Computed values

Calculations on Zn3Ga2Se6 (space group R3) (uniaxial strain ∥ [0001]: +2%) with GGA-PBEsol yield a minimum optical phonon frequency ω_min at the Γ point (imaginary modes negative) of 52.93 cm⁻¹.